At the DFT-PBEsol level, Sb2GaPAs2 in Imm2, #44 (on the lattice of In2GaPAs2) (remark: without LO-TO splitting) shows a top optical phonon of 341 cm-1.